We ran optB88-vdW//rev-vdW-DF2 on BH2* on Mo(110) at an acac precoverage of 2.3 nm⁻² (1.75 nm² cell, acac: acetylacetonate) (remark: the same calculation in rev-vdW-DF2 missed its lab check on clean surfaces; the layer rearranges into a higher form than its reference, and a lower one may exist; the layer has a lower arrangement that the search missed) and found that its formation energy (against BH3(g) and H2(g)) is -2.02 eV.

When the clean RuAl(110) surface with an adsorbed Pt_2 cluster (lowest-energy isomer identified, without surface reaction) is calculated with PBEsol (remark: the same calculation in r2SCAN+rVV10 missed its lab check; the program warned about an electronic state), the binding energy per atom against free atoms (positive if bound) is 6.12 eV.

When an ordered alloy with Sn on 1 of 8 Al sites in AlN in P63mc (wurtzite structure, neutral Al7SnN8 cell of symmetry Cm, in tension along [0001], other stresses relaxed) is calculated with RPBE (remark: may be of another magnetic state; the cell distorts with no load, and only one orientation of that was followed), the true tensile stress (at 11.2% tensile strain) is 24.6 GPa, the true tensile stress (at 11.6% tensile strain) is 24.5 GPa, the true tensile stress (at 11.9% tensile strain) is 24.2 GPa and the true tensile stress (at 12.2% tensile strain) is 23.9 GPa.

We ran HSE06 on silver at a substitutional site in cubic diamond (C) (charge -2, spin 1/2, about Cs symmetry, nucleus: Ag with 12 C at 1.90 to 2.59 Å, part of the defect, 1.91 Å from the atom with the most spin) (remark: transition-metal guests' couplings missed their lab check; the orbital term is left out, and may be large) and found that its axial ¹⁰⁷Ag hyperfine coupling b (A∥ = a + 2b) is -38.9 MHz.

We ran r2SCAN on GaSb in F-43m (in shear on (111) along [-1-12], other stresses relaxed) (remark: not checked against measurements) and found that its engineering shear strain at the peak stress is 26.8 %.

When interstitial H in amorphous In-Ga-Zn oxide (In:Ga:Zn = 1:1:4) (156-atom sample no. 4) is calculated with DD-PBE0 + transition-state theory with r²SCAN prefactors (remark: a learned potential made the glass; the activation energy is too high, to judge by measurements), the log10 of the defect's diffusivity in cm²/s (at 100 °C, Fermi level at the conduction band minimum, with trapping at charge -1) is -25.2, the log10 of the defect's diffusivity in cm²/s (at 200 °C, Fermi level at the conduction band minimum, with trapping at charge -1) is -20.2 and the log10 of the defect's diffusivity in cm²/s (at 300 °C, Fermi level at the conduction band minimum, with trapping at charge -1) is -16.9.

When thorium diffusion in the Ir lattice is calculated with r2SCAN (remark: this method missed its lab check), the migration barrier of the pair of substitutional Th and a vacancy on Ir sites is 2.54 eV.

We ran HSE06 + one-dimensional multiphonon theory on interstitial H in zinc-blende AlAs in F-43m (net spin 0 μB at charge +1 and 1 μB at charge 0) (remark: one charge is never the lowest (negative U); one vibration describes it poorly; from an extrapolated curve; such values missed their lab check badly, and real capture can be far faster) and found that its direct multiphonon capture cross-section at 300 K (electron capture at charge +1) is 2.1e-14 cm², its direct multiphonon capture cross-section at 150 K (electron capture at charge +1) is 1.1e-15 cm², its direct multiphonon capture cross-section at 450 K (electron capture at charge +1) is 4.9e-14 cm², its direct multiphonon capture coefficient at 300 K (electron capture at charge +1) is 4.2e-07 cm³/s and its activation energy of the capture cross-section near 300 K (electron capture at charge +1) is 0.07 eV.

When a substitutional silicon impurity at the zirconium site neighboring a substitutional silicon impurity at the zirconium site in monoclinic O2Zr in P2_1/c, monoclinic (charge -1, spin 1/2, about C1 symmetry, nucleus: Zr with 7 O at 2.02 to 2.29 Å, 3.26 Å from the atom with the most spin) is calculated with HSE06 (remark: hardly checked against measurements for such a metal; this charge is never the stable one; the orbital term is left out, and may be large; the isotropic part lacks core polarization), the axial ⁹¹Zr hyperfine coupling b (A∥ = a + 2b) is -3.42 MHz.

We ran optB88-vdW on rev-vdW-DF2 geometries on an ordered monolayer of the amine C18H39N (R-NH2 → RNH2*, R = octadecyl) on bare Pd(111) (4.36 molecules per nm², 2 per cell) (remark: not checked against measurements; r2SCAN+rVV10's magnetism here may be an artefact; noisy by about 0.05 eV) and found that its work function of the uncoated surface is 5.58 eV.

We ran harmonic transition-state theory on rev-vdW-DF2 on NH3* dissociation to NH2* and H* on the Ru(10-15) surface at a Cp precoverage of 1.8 nm⁻² (surface cell area 1.69 nm²) (remark: this method missed its lab check on clean surfaces' barriers; any barrier to entering the layer is left out) and found that its log10 of the reaction probability per collision from the gas (300 °C, if the layer doesn't block it) is -0.3.

We ran LAK on r²SCAN geometries on an In atom (bonded to 4 O and 1 H; to 5 O without the defect; 2.07 Å from the defect) at interstitial H (charge -1; as H on metal; nearest metals Ga at 1.6 Å, In at 2.1 Å, In at 2.9 Å, Zn at 3.4 Å and Ga at 3.7 Å) in amorphous phase of In-Ga-Zn-O with 2:1:3 cation stoichiometry (remark: such values missed their lab check, which had only other elements; a learned potential made the glass; usually not the lowest form at this charge; includes a lasting rearrangement of the glass; the sign means little, as η is near 1) and found that its quadrupole coupling C_Q of ¹¹⁵In is 165 MHz.